Calculated properties

PW6B95-D3(BJ)//ωB97X-D3(BJ) (ωB97X-V for some structures) predicts that the gas-phase ligand exchange W(CH3)6 + AlH3 → WH(CH3)5 + AlH2(CH3) (remark: not checked against measurements) has a H(TS) − ΣH(isolated starting reactants) at 298 K for step 1 of 2 on the singlet path of -25.2 kJ mol⁻¹. r2SCAN-D4//ωB97X-D3(BJ) gives the gas-phase metathesis CpNi(C₃H₅) + SiCl(CH3)3 → CpNiCl + Si(CH2CHCH2)(CH3)3 (remark: not checked against measurements; DFT didn't confirm the whole path; part of the path wasn't followed, so the barrier may be higher) a relative enthalpy ΔH of the singlet TS at 298 K (separated reactants as zero) of 154.7 kJ mol⁻¹. r2SCAN-D4//ωB97X-D3(BJ) gives the gas-phase silylation Ir(acac)(cod) + SiHCl3 → Ir(SiCl3)(cod) + Hacac (Hacac: acetylacetone (enol), acac: acetylacetonate, cod: 1,5-cyclooctadiene) (remark: not checked against measurements) a H(TS) − ΣH(isolated starting reactants) at 298 K for step 2 of 2 on the singlet path of 18.2 kJ mol⁻¹. ωB97M-V//ωB97X-D3(BJ) gives the gas-phase ligand exchange Ni(CH2CHCH2)Cp + SiH2I2 → NiCpI + SiH2ICH2CHCH2 (remark: not checked against measurements; part of the path wasn't followed, so the barrier may be higher) a H(TS) − ΣH(isolated starting reactants) at 298 K for step 2 of 2 on the singlet path of 63.9 kJ mol⁻¹. CCSD(T)//ωB97X-D3(BJ) predicts that the insertion NbF5(g) + GeH2(g) → Nb(GeH2F)F4(g) (remark: the same calculation in ωB97M-V missed its lab check on activation energies; its basis overbinds saddles with such heavy atoms, so the barrier is probably too low) has a H(TS) − ΣH(isolated starting reactants) at 298 K for step 2 of 2 on the singlet path of -69.0 kJ mol⁻¹. PBE0-D3(BJ)//ωB97X-D3(BJ) gives the gas-phase silylation IrCl(CO)3 + Si2Cl6 → Ir(SiCl3)(CO)3 + SiCl4 (remark: not checked against measurements) a H(TS) − ΣH(isolated starting reactants) at 298 K for step 1 of 2 on the singlet path of 95.6 kJ mol⁻¹. PW6B95-D3(BJ)//ωB97X-D3(BJ) (ωB97X-V for some structures) predicts that the gas-phase silylation reaction ReCl5 + Si2H6 → Re(SiH3)Cl4 + SiH3Cl (remark: not checked against measurements; a lower saddle may exist; part of the path wasn't followed, so the barrier may be higher; strong spin-orbit coupling is left out) has a H(TS) − H(reactants) at 298 K, triplet path, reactants at infinite separation of 66.6 kJ mol⁻¹. PW6B95-D3(BJ)//ωB97X-D3(BJ) predicts that the gas-phase ligand exchange Hf(N(CH3)2)4 + SiH2Cl2 → Hf(N(CH3)2)3Cl + SiH2ClN(CH3)2 (remark: not checked against measurements; a far lower saddle may exist) has a H(TS) − ΣH(isolated starting reactants) at 298 K for step 2 of 2 on the singlet path of -52.8 kJ mol⁻¹. ωB97M-V//ωB97X-D3(BJ) predicts that the gas-phase protolysis Pt(OH)F5 + H2O → Pt(OH)2F4 + HF (remark: this method missed its lab check on activation energies; strong spin-orbit coupling is left out) has an enthalpy of the activated complex at 298 K relative to the separated-reactant asymptote (triplet route, elementary step 1 of 2) of 9.9 kJ mol⁻¹. r2SCAN-D4//ωB97X-D3(BJ) predicts that the vapor-phase oxidative addition (OA) step Ru(CH2CHCH2)2 + Si2H6 → Ru(CH2CHCH2)2(SiH3)2 (remark: the same calculation in ωB97M-V missed its lab check on activation energies) has a H(TS) − ΣH(isolated starting reactants) at 298 K for step 2 of 2 on the singlet path of -132.3 kJ mol⁻¹. PBE0-D3(BJ)//ωB97X-D3(BJ) predicts that the protonolysis reaction PtHF5(g) + H2(g) → PtH2F4(g) + HF(g) (remark: the same calculation in ωB97M-V missed its lab check on activation energies; DFT didn't confirm the whole path; a species has a lower, rearranged form; strong spin-orbit coupling is left out) has an enthalpy of the activated complex at 298 K relative to the separated-reactant asymptote (triplet route, elementary step 2 of 2) of -119.9 kJ mol⁻¹. CCSD(T)//ωB97X-D3(BJ) predicts that gas-phase ligand exchange between Nb(CH3)3Cl2 and BH3 to form NbH(CH3)2Cl2 and BH2CH3 (remark: not checked against measurements; part of the path wasn't followed, so the barrier may be higher; its basis overbinds saddles with such heavy atoms, so the barrier is probably too low) has a relative enthalpy ΔH of the singlet TS at 298 K (separated reactants as zero) of 19.5 kJ mol⁻¹. ωB97M-V//ωB97X-D3(BJ) gives the vapor-phase oxidative addition (OA) step RuCl2(CO)2 + N2H4 → Ru(NH2)2Cl2(CO)2 (remark: this method missed its lab check on activation energies; spin-contaminated) a H(TS) − ΣH(isolated starting reactants) at 298 K for step 2 of 2 on the singlet path of 37.1 kJ mol⁻¹. r2SCAN-D4//ωB97X-D3(BJ) predicts that the gas-phase silylation Cu(dmap)2 + SiHCl3 → Cu(SiCl3)(dmap) + Hdmap (Hdmap: 1-dimethylamino-2-propanol, dmap: 1-dimethylamino-2-propoxide) (remark: not checked against measurements) has a ΔH≠ at T = 298 K, doublet spin surface, step 1 of 2, relative to separated reactants of 11.0 kJ mol⁻¹. ωB97M-V//ωB97X-D3(BJ) predicts that the gas-phase protolysis Ti(N(CH3)2)3Cp + HCOOH → Ti(N(CH3)2)2(HCOO)Cp + HN(CH3)2 (remark: this method missed its lab check on activation energies; a lower saddle may exist) has a H(TS) − ΣH(isolated starting reactants) at 298 K for step 1 of 2 on the singlet path of -53.3 kJ mol⁻¹. PW6B95-D3(BJ)//ωB97X-D3(BJ) gives the homogeneous gas reaction CrO2Cl2 + BCl3 → CrO(BCl2O)Cl3 (addition route) (remark: not checked against measurements; part of the path wasn't followed, so the barrier may be higher) a H(TS) − ΣH(isolated starting reactants) at 298 K for step 2 of 2 on the singlet path of 46.2 kJ mol⁻¹.